DFT results

compound & symmetry & theory & result \\
\hline
ErMnGe & Pnma & r2SCAN meta-GGA & second-order elastic constant C$_{44}$ 73.4 GPa; second-order elastic constant C$_{55}$ 37.4 GPa; second-order elastic constant C$_{66}$ 80.7 GPa \\
C10H12N2O & P-1 & r2SCAN + SOC & valence-band spin-splitting energy 0.00 meV; coefficient α of the SOC-induced valence-band spin splitting 0.00 eV Å; energy separation of the spin-split conduction bands 0.00 meV; conduction-band spin-splitting coefficient α 0.00 eV Å \\
AlGa$_{2}$Hf & I4/mmm, #139 & r2SCAN meta-GGA & hafnium 5d occupation number per atom 3.5; occupied Hf 5d band center relative to the Fermi level -2.33 eV; gallium 4s occupation number per atom 1.0; occupied Ga 4s band center relative to the Fermi level -6.67 eV; gallium 4p occupation number per atom 2.2; occupied Ga 4p band center relative to the Fermi level -3.64 eV \\
Fe$_{4}$Ca$_{3}$Ge$_{4}$ & I$\bar{4}$3m, #217 & r2SCAN meta-GGA & d$_{NN}$(Fe–Ge) 2.39 angstrom; d$_{NN}$(Ca–Ge) 3.08 angstrom \\
CrGa$_{2}$S$_{4}$ & P$\bar{1}$, #2 & r2SCAN+rVV10 shifted to the HSE06 gap & refractive index at 589 nm in a direction 41° from the b axis 2.23; refractive index at 589 nm at 31° to the c axis 2.50; n(589 nm) at 6° from the a axis 2.52 \\
TiAl$_{2}$I$_{6}$Br$_{2}$ & C2/m, #12 & r2SCAN+U+rVV10 & Ti spin moment magnitude (with SOC) 1.64 μ_B \\
MgSrK$_{2}$Cl$_{6}$ & P2$_{1}$/c, #14 & r2SCAN+rVV10 & energy spacing of the two uppermost valence bands 0.00 eV \\
Cu2AuIn & Pmmn & r2SCAN meta-GGA & ρλ along the worst axis 9.89 ×10⁻¹⁶ Ω m² \\